Computed values

r2SCANh run on cubic monocalcium aluminate (CaAl2O4) in Fd-3m finished: magnetic moment per atom = 0.00 μ_B/atom
DFT (r2SCAN) run on rhombohedral lithium zinc phosphide (LiZnP) in R3m finished: magnetic moment per atom = 0.00 μ_B/atom